| crystal | symmetry | theory | bulk modulus K [GPa] |
|---|---|---|---|
| triclinic Rb2B10O14(OH)4·H2O | P-1, No. 2 | DFT-r2SCAN | 35 |